First-principles data

| Formula | Space group | System | Theory | Remark | Result |
|---|---|---|---|---|---|
| zinc-blende ZnSe | F-43m | C on Se's site, charge -2, no free-carrier scattering, 1e20 defects/cm³ | HSE06 (partly with r2SCAN force constants) + T-matrix and Boltzmann transport | the same calculation in r2SCAN missed its lab check on dopants that give free carriers; the defect's scattering is probably a little low | relative lowering of the 300 K lattice thermal conductivity 25 %; additional thermal resistivity at 300 K 19 m K/kW |
| CH3CHCH2* → CH2CHCH2* + H* elementary reaction on Si-terminated IrSi ((011) facet, axes b < a < c) with an Si precoverage of 15.3 per nm² | - | slab cell with a surface area of 1.57 nm² | optB88-vdW//rev-vdW-DF2 | not checked against measurements; the surface itself rearranges; an adsorbed state may be short-lived; the layer is metastable | energy of reaction with all species adsorbed separately -0.17 eV |
| rutile TiO2 | P42/mnm | W on Ti's site, charge 0, spin 1, about Cs symmetry, nucleus: O with 1 W at 1.94 Å and 2 Ti at 1.96 to 2.06 Å, 2.06 Å from the atom with the most spin | PBEsol on HSE06 geometries | - | ¹⁷O A_iso 2.13 MHz; axial component of the ¹⁷O hyperfine tensor, (A∥ − A_iso)/2 -1.10 MHz; e²qQ/h for ¹⁷O 1.01 MHz; Voronoi spin population of the atom 0.012 electrons |
| indium gallium oxide (amorphous, 1 In per 2 Ga) | - | In atom (bonded to 5 O at 2.05 to 2.55 Å), pristine structure from quench run 8 | LAK on r2SCAN geometries | such values missed their lab check, which had only other elements; a learned potential made the glass | C_Q(¹¹⁵In) -287 MHz |
| non-crystalline SiC hydrogenated to 42 at.% H (cell formula Si40C44H60) | - | reaction Si-Si + HBr → Si-Br + H-Si of one molecule with one Si-Si bond, at one 2.39 Å bond picked for a low transition state, for a low product and as typical, with the attacked Si bonded to 2 C and 2 Si, and the leaving Si to 1 H, 2 C and 1 Si at angles of 98°, 116° and 116° to the bond | r2SCAN+rVV10 | barely checked against measurements; the glass is a bond-switching model; probably about 0.2 eV too low, to judge by coupled cluster on molecules | TS energy (relative to the isolated molecule and bare glass) 1.25 eV; activation energy relative to the molecule's lowest-energy state next to the bond 0.84 eV |
| zircon-type HfSiO4 | - | pair made of a substitutional Al impurity at the Si site and a substitutional Al impurity at the Si site (Al_{Si}–Al_{Si}), charge -1, spin 1/2, about Cs symmetry, nucleus: O with 1 Si at 1.63 Å and 2 Hf at 2.11 to 2.30 Å, 2.79 Å from the atom with the most spin, mean of 2 alike | HSE06 hybrid DFT | this charge is never the stable one | smallest-magnitude principal value of the ¹⁷O hyperfine tensor 0.43 MHz; intermediate-magnitude principal value of the ¹⁷O hyperfine tensor 0.56 MHz; ¹⁷O principal hyperfine coupling constant (largest in magnitude) -15.2 MHz; core spin-polarisation contribution to A_iso(¹⁷O) 4.13 MHz |
| W-substituted BaTiO3 perovskite (1 W replacing Ti, 1 Ba vacancy, 8-f.u. cell) | - | lowest-energy config. found, stress = 0, SG R3m, pseudocubic a ≤ b ≤ c | DFT-LDA | not checked against measurements; the cell is polar, so this may be a frozen ferroelectric's response; includes local shifts around the defects | ionic contribution to the polarization based on formal charges 15.4 μC cm⁻² |
| H-saturated 4H-SiC(0001) (one H on each topmost Si) after 3.1 HCl/nm² of adsorption | - | 0.98 nm² slab cell | r2SCAN+rVV10 | a rebuilt layer, which a real surface needn't reach; from a provisional projection; on the hexagonally stacked one of this polytype's two terraces | avg. ICOHP(C–Si) before modification (intact back bonds, lifted surface C bound to 2 added H) -7.02 eV; average ICOHP(C–Si) after modification over the back bonds that remain intact for a lifted surface C bound to 2 added H -7.34 eV |